Simulation summary

ReFe4 (space group I4/mmm) was studied in DFT-r2SCAN, where its formation energy from the elements equals 0.02 eV atom⁻¹. Sr2MnMoO6 (space group P21/c) was studied in r²SCAN+U, where its B0 equals 136 GPa. Within DFT-r2SCAN, Al2Ge2O7 (space group P-1) is found to have a computed energy gap of 4.34 eV. TiIn2Ge (space group Pmmn) was studied in DFT-r2SCAN, where its computed energy gap equals 0.00 eV. triclinic gallium niobium oxide Ga2NbO5 (space group #1) was studied in DFT-r2SCAN, where its formation energy from the elements equals -2.34 eV atom⁻¹. Within DFT-r2SCAN, MgWO3 (space group P-1) is found to have an atomic volume of 10.7 A^3/atom. monoclinic Sn2CoO2F3 (space group #7) was studied in r²SCAN+U+rVV10, where its computed energy gap equals 2.43 eV. Within DFT-r2SCAN, Co2TiSi (space group P63/mmc) is found to have a volumetric mass density of 6.50 g/cc, an energy above the convex hull of competing phases of 191 meV atom⁻¹, a cohesive energy of the solid of 5.20 eV atom⁻¹ and a DOS at EF of 0.48 per eV per atom. Ga2Te3 (space group Imm2) was studied in r²SCAN+rVV10, where its volumetric mass density equals 5.54 g/cc and its cohesive energy of the solid equals 3.09 eV atom⁻¹. In experiments on Ga2Te3 (F-43m), the cohesive energy is 3.04 eV per atom (heats of formation). In experiments on Ga2Te3 (α, F-43m), the density is 5.57 g/cm³ (300 K). monoclinic sodium copper oxide Na3Cu3O4 (space group #12) was studied in r²SCAN+U, where its B0 equals 70 GPa. Within DFT-r2SCAN, trigonal yttrium gallium oxide YGaO2 (space group #157) is found to have an atomic volume of 14.7 A^3/atom. ZnGaSe2 (space group Pm) was studied in r²SCAN+rVV10, where its atomic volume equals 23.6 A^3/atom. Within r²SCAN+U, monoclinic manganese molybdenum oxide Mn2MoO6 (space group #13) is found to have a formation energy from the elements of -1.97 eV atom⁻¹. Within DFT-r2SCAN, tetragonal iron nitride Fe3N (space group #99) is found to have a volumetric mass density of 5.57 g/cc, an energy above the convex hull of competing phases of 413 meV atom⁻¹, a cohesive energy of the solid of 4.38 eV atom⁻¹ and a DOS at EF of 0.20 per eV per atom. Experiment gives Fe3N (P6322) a density of 7.36 g/cm³. Within DFT-r2SCAN, SrRu2Sb2 (space group I4/mmm) is found to have a net magnetic moment μ of 0.00 μB/atom. NaGaSn (space group F-43m) was studied in r²SCAN+rVV10, where its formation energy from the elements equals -0.12 eV atom⁻¹.